Simulation summary

gas-phase reaction Ru(CO)4(PH3) → Ru(CO)3(PH3) + CO; a collision-limit estimate on ωB97M(2)//PBE0-D3(BJ) (remark: not checked against measurements); log10 of the upper limit to the high-pressure-limit rate constant (s⁻¹) at 200 °C 2.8